First-principles data

crystal  symmetry  system  functional  result
tetragonal SmCu2Sn2  No. 129  -  a learned potential, on slabs that it relaxed and DFT didn't  weighted surface energy ⟨γ⟩ from the Wulff construction (slabs optimised with an ML potential, not with DFT) 1.17 J m-2; Wulff area fraction of the main facet family from slabs relaxed with a machine-learning potential but not with DFT 24 %; Wulff shape flatness (MLIP-relaxed slabs, no DFT relaxation) 1; equilibrium crystal shape (ECS) elongation from MLFF-relaxed slabs without DFT relaxation 1.06; equilibrium morphology sphericity (slabs optimised by ML potential, not by DFT) 0.98
alpha-Y2TiO5  -  -  a learned potential, on slabs that it relaxed and DFT didn't  weighted surface energy ⟨γ⟩ from the Wulff construction (slabs optimised with an ML potential, not with DFT) 1.17 J m-2; Wulff area fraction of the main facet family from slabs relaxed with a machine-learning potential but not with DFT 52 %; Wulff shape flatness (MLIP-relaxed slabs, no DFT relaxation) 1.23; equilibrium crystal shape (ECS) elongation from MLFF-relaxed slabs without DFT relaxation 1.067; equilibrium morphology sphericity (slabs optimised by ML potential, not by DFT) 0.87
orthorhombic perovskite ScCrO3  -  -  a learned potential, on slabs that it relaxed and DFT didn't  weighted surface energy ⟨γ⟩ from the Wulff construction (slabs optimised with an ML potential, not with DFT) 1.96 J m-2; Wulff area fraction of the main facet family from slabs relaxed with a machine-learning potential but not with DFT 67 %; Wulff shape flatness (MLIP-relaxed slabs, no DFT relaxation) 1.11; equilibrium crystal shape (ECS) elongation from MLFF-relaxed slabs without DFT relaxation 1.008; equilibrium morphology sphericity (slabs optimised by ML potential, not by DFT) 0.93
BaRh2Si9  C2/c  -  a learned potential, on slabs that it relaxed and DFT didn't  weighted surface energy ⟨γ⟩ from the Wulff construction (slabs optimised with an ML potential, not with DFT) 1.40 J m-2; Wulff area fraction of the main facet family from slabs relaxed with a machine-learning potential but not with DFT 13 %; Wulff shape flatness (MLIP-relaxed slabs, no DFT relaxation) 1.07; equilibrium crystal shape (ECS) elongation from MLFF-relaxed slabs without DFT relaxation 1.041; equilibrium morphology sphericity (slabs optimised by ML potential, not by DFT) 0.97
hexagonal Eu5Zr3S12  No. 189  face: (0 0 1)  a learned potential, on slabs that it relaxed and DFT didn't  weighted surface energy ⟨γ⟩ from the Wulff construction (slabs optimised with an ML potential, not with DFT) 0.68 J m-2; Wulff area fraction of the main facet family from slabs relaxed with a machine-learning potential but not with DFT 51 %; Wulff shape flatness (MLIP-relaxed slabs, no DFT relaxation) 1; equilibrium crystal shape (ECS) elongation from MLFF-relaxed slabs without DFT relaxation 1.17; equilibrium morphology sphericity (slabs optimised by ML potential, not by DFT) 0.94; proportion of the equilibrium habit covered by {001} faces, based on MLP-relaxed slabs without DFT re-relaxation 0.00 %
orthorhombic Y3Si5ON9  No. 57  -  a learned potential, on slabs that it relaxed and DFT didn't  weighted surface energy ⟨γ⟩ from the Wulff construction (slabs optimised with an ML potential, not with DFT) 2.41 J m-2; Wulff area fraction of the main facet family from slabs relaxed with a machine-learning potential but not with DFT 22 %; Wulff shape flatness (MLIP-relaxed slabs, no DFT relaxation) 1.007; equilibrium crystal shape (ECS) elongation from MLFF-relaxed slabs without DFT relaxation 1.04; equilibrium morphology sphericity (slabs optimised by ML potential, not by DFT) 0.96
orthorhombic PbCuO2  No. 74  -  a learned potential, on slabs that it relaxed and DFT didn't  weighted surface energy ⟨γ⟩ from the Wulff construction (slabs optimised with an ML potential, not with DFT) 0.828 J m-2; Wulff area fraction of the main facet family from slabs relaxed with a machine-learning potential but not with DFT 55 %; Wulff shape flatness (MLIP-relaxed slabs, no DFT relaxation) 1.03; equilibrium crystal shape (ECS) elongation from MLFF-relaxed slabs without DFT relaxation 1.09; equilibrium morphology sphericity (slabs optimised by ML potential, not by DFT) 0.94
monoclinic Fe2Co2Al7  No. 12  -  a learned potential, on slabs that it relaxed and DFT didn't  weighted surface energy ⟨γ⟩ from the Wulff construction (slabs optimised with an ML potential, not with DFT) 2.02 J m-2; Wulff area fraction of the main facet family from slabs relaxed with a machine-learning potential but not with DFT 15 %; Wulff shape flatness (MLIP-relaxed slabs, no DFT relaxation) 1.028; equilibrium crystal shape (ECS) elongation from MLFF-relaxed slabs without DFT relaxation 1.12; equilibrium morphology sphericity (slabs optimised by ML potential, not by DFT) 0.97